[optB88-vdW//rev-vdW-DF2] the reaction CH3CH(CH3)OH* → CH3CH(CH2)OH* + H* on Ru(0001) precovered with 1.9 (EtCp) per nm², 1.59 nm² cell (remark: the same calculation in rev-vdW-DF2 missed its lab check on clean surfaces' barriers; the clean surface's cell may differ in width): energy of the transition state less that on the clean surface, both relative to the gas = 0.37 eV